Computed values

4H-SiC (P63mc), Sn substituting for Si, Wyckoff 2b site, 4-fold coordinated by C, mean neighbour distance 1.89 Å by DFT-HSE06 => nearest-neighbor Sn-C distance (charge state 0) 2.08 angstrom, Δr(Sn) from the lattice site, q = 0 0.01 angstrom